Q: What does HISS give for an Y3Pd2(100) slab (space group P4/mbm, #127) (t_film = 15.4 Å)?
A: The workfunction is 3.27 eV.

Task: estimate the DFT-LDA result for a CaBSi(11-20) slab (space group P-6m2, #187) (t_film = 8.8 Å).
Answer: workfunction 3.63 eV

Task: estimate the r2SCAN meta-GGA result for a La3Ag4Sn2Ge2(110) slab (space group C2/m, #12) (t_film = 12.9 Å).
Answer: workfunction 3.49 eV

Q: What does r2SCAN meta-GGA give for a (100) film of NiS2 (about 9 Å thick, with Te for the outermost S)?
A: The workfunction is 4.42 eV.

Task: estimate the DFT (PBEsol) result for the (10-10) surface of Ta2AgAl3 (space group P63/mmc) (13.4 Å film).
Answer: workfunction 4.31 eV

Task: estimate the DFT-LDA result for a ZrCuGa(110) slab (space group F-43m, #216) (t_film = 10.5 Å).
Answer: workfunction 4.17 eV

Q: What does rev-vdW-DF2 give for an Ag9Cu(101) slab (space group P4/m, #83) (t_film = 6.8 Å)?
A: The workfunction is 4.43 eV.

Q: What does DFT (PBEsol) give for a SrMg2Pt(11-20) slab (space group R3m, #160) (t_film = 13.8 Å)?
A: The workfunction is 3.06 eV.

Q: What does SOGGA give for the (110) surface of Hf6N5 (space group C2/m) (4.6 Å film)?
A: The workfunction is 3.60 eV.

Task: estimate the MS1 result for a MnCoPtGa(110) slab (space group F-43m, #216) (t_film = 8.4 Å).
Answer: workfunction 4.71 eV

Task: estimate the r2SCAN meta-GGA result for an Au8Ge(110) slab (space group I4/mmm, #139) (t_film = 18.5 Å).
Answer: workfunction 4.92 eV

Q: What does HSE06 hybrid DFT give for a TaPt5(100) slab (space group Cmmm, #65) (t_film = 9.8 Å)?
A: The workfunction is 5.13 eV.

Task: estimate the r2SCAN+rVV10 result for a MoInO4(010) slab (space group Cmmm, #65) (t_film = 13.6 Å).
Answer: workfunction 4.94 eV

Q: What does MS-PBEl give for a Ga2BAs3(100) slab (space group I-4m2, #119) (t_film = 5.6 Å) (remark: doubtful)?
A: The workfunction is 4.88 eV.

Task: estimate the HSE06 hybrid DFT result for a La3Cu(100) slab (space group Imm2, #44) (t_film = 7.2 Å).
Answer: workfunction 2.86 eV

Q: What does r2SCAN meta-GGA give for a Ca2Pt2Pd2P3(100) slab (space group I-4m2, #119) (t_film = 6.1 Å)?
A: The workfunction is 4.17 eV.

Q: What does DFT (PBEsol) give for the (100) surface of Mg2HfGa5 (space group I4/mmm) (4.0 Å film)?
A: The workfunction is 3.98 eV.

Q: What does HSE06 hybrid DFT give for a (10-10) film of Hf6AgSb2 (about 13 Å thick (on the ordered crystal's own axes), with Zr for the outermost Hf)?
A: The workfunction is 3.94 eV.

Q: What does r2SCAN meta-GGA give for a NbSi2C3(100) slab (space group Imm2, #44) (t_film = 9.4 Å)?
A: The workfunction is 4.13 eV.

Task: estimate the rev-vdW-DF2 result for an ultrathin sheet of 2H-VS2 (space group P63/mmc, #194) (3 monolayers).
Answer: workfunction 6.19 eV

Q: What does DFT (PBEsol) give for the (010) surface of Mg5VO6 (space group C2/m) (9.0 Å film) (remark: doubtful)?
A: The workfunction is 3.53 eV.

Q: What does r2SCAN meta-GGA give for the (110) surface of TiNi4 (space group I4/m) (4.0 Å film)?
A: The workfunction is 4.55 eV.

Task: estimate the DFT (PBEsol) result for a BaLa3(110) slab (space group P4/mmm, #123) (t_film = 5.2 Å).
Answer: workfunction 2.68 eV

Q: What does DFT (PBEsol) give for a LaNi2Ga(10-10) slab (space group P63/mmc, #194) (t_film = 10.8 Å)?
A: The workfunction is 3.52 eV.